Simulation summary

PET-OMat-S (machine-learned potential) predicts that Ag3AuS2 (R32) has a formation enthalpy of -0.10 eV/atom.